Calculated properties

Compound; Symmetry; Case; Method; Remark; Result
monoclinic HfO2; P21/c; La on Hf's site, charge +2, spin 3/2, about C1 symmetry, nucleus: O with 1 O at 2.09 Å and 4 Hf at 2.20 to 2.45 Å, 8.04 Å from the atom with the most spin; HSE06 hybrid DFT; a lower, rearranged state exists; "isotropic ¹⁷O HFCC -25.0 MHz; axial component of the ¹⁷O hyperfine tensor, (A∥ − A_iso)/2 -24.6 MHz; ¹⁷O quadrupole coupling constant -7.26 MHz; η_EFG 0.05; atomic spin population (Voronoi partitioning) 0.454 electrons; spin-up minus spin-down s occupation in the atom's PAW sphere 0.012 electrons"
α-Al2O3; R-3c, No. 167; V_O-Zn_Al associate, charge 0, spin 1/2, about C1 symmetry, nucleus: O with 4 Al at 1.88 to 1.96 Å, 3.04 Å from the atom with the most spin; r2SCAN on HSE06 geometries; in a test radical the isotropic part was over 25% off the all-electron value; "isotropic ¹⁷O HFCC -25.6 MHz; axial component of the ¹⁷O hyperfine tensor, (A∥ − A_iso)/2 -5.24 MHz"